Calculated properties

When MnBeZn$_{2}$O$_{4}$ (I$\bar{4}$2m, tetragonal) (-2.4% axial strain along [110] at fixed cross-section) is calculated with PET-OMat-S (machine-learned potential), the lowest optical phonon at the zone centre (negative if imaginary) is 141.2 cm⁻¹.